Simulation summary

Formula	Space group	Theory	Result	experimental value
Al7NiTi2	I4/mmm	r²SCAN	D_calc 3.85 g cm⁻³; energy above the lowest-energy combination of other phases 3 meV atom⁻¹; cohesive energy Ec 4.41 eV/atom; density of states at the Fermi level 0.32 per eV per atom	-
RhTi4	I4/m	PBE	D_calc 6.06 g cm⁻³; energy above the lowest-energy combination of other phases 16 meV atom⁻¹; cohesive energy Ec 5.73 eV/atom; density of states at the Fermi level 1.30 per eV per atom	-
O3W	Pna21	r2SCAN+D4	D_calc 7.31 g cm⁻³	O3W (monoclinic, P21/c): density = 7.2 g/cm³
C4F4Ge	P21212	r2SCAN+rVV10	D_calc 3.29 g cm⁻³; energy above the lowest-energy combination of other phases 44 meV atom⁻¹; cohesive energy Ec 5.66 eV/atom; density of states at the Fermi level 0.06 per eV per atom	-